Within DFT (r2SCAN), P in dilute solid solution in manganese monogermanide (MnGe) (P2₁3, #198) (remark: it replaces Ge) is found to have an enthalpy of solution at saturation of 0.61 eV and a ΔV of -4.4 Å³ per solute atom.
Within DFT (r2SCAN), a dilute Se solute in Mo2N (I41/amd) (remark: it replaces Mo) is found to have an enthalpy of solution at saturation of 2.59 eV and a ΔV of 8.1 Å³ per solute atom.
Within DFT (r2SCAN), Cu in dilute solid solution in eta-manganese(II) nitride (I4/mmm, #139) (remark: it replaces Mn) is found to have an enthalpy of solution at saturation of 0.81 eV and a ΔV of -1.3 Å³ per solute atom.
As in dilute solid solution in Co16 Si7 Zr6 (Fm3̄m, #225) was studied in DFT (r2SCAN) (remark: it replaces Si), where its enthalpy of solution at saturation equals 0.53 eV and its ΔV equals 1.9 Å³ per solute atom.
Within DFT (r2SCAN), Se in dilute solid solution in S2 Ta3 (Aem2, #39) (remark: it replaces S) is found to have an enthalpy of solution at saturation of 0.08 eV and a ΔV of 3.1 Å³ per solute atom.
As in dilute solid solution in ordered TiGe₀.₅Si₁.₅ (Pmmn, #59) was studied in DFT (r2SCAN) (remark: it replaces Ge), where its enthalpy of solution at saturation equals 0.69 eV and its ΔV equals 0.3 Å³ per solute atom.
Cu in dilute solid solution in Au1 Si1 Th1 (P6̄m2, #187) was studied in DFT (r2SCAN) (remark: it replaces Au), where its enthalpy of solution at saturation equals 0.11 eV and its ΔV equals -5.7 Å³ per solute atom.
Ga in dilute solid solution in Cu7 Ni1 (Fm3̄m, #225) was studied in DFT (r2SCAN) (remark: it replaces Cu), where its enthalpy of solution at saturation equals 0.40 eV and its ΔV equals 2.5 Å³ per solute atom.
Within DFT (r2SCAN), Si in dilute solid solution in cubic Laves phase LaNi₂ (remark: it replaces Ni) is found to have an enthalpy of solution at saturation of 0.85 eV, a ΔV of 3.9 Å³ per solute atom and a binding energy Eb of the most strongly bound adjacent solute–vacancy pair of 0.13 eV.
Ca in dilute solid solution in Cu1 P1 Si1 Zr1 (P4/nmm, #129) was studied in DFT (r2SCAN) (remark: it replaces Zr), where its enthalpy of solution at saturation equals 1.35 eV and its ΔV equals 7.0 Å³ per solute atom.
Rh in dilute solid solution in α-tin monoxide was studied in r2SCAN+rVV10 (remark: it replaces Sn), where its enthalpy of solution at saturation equals 4.24 eV and its ΔV equals -2.6 Å³ per solute atom.
Ga in dilute solid solution in Cr5 Ge3 (I4/mcm, #140) was studied in DFT (r2SCAN) (remark: it replaces Ge), where its enthalpy of solution at saturation equals -0.03 eV and its ΔV equals -1.1 Å³ per solute atom.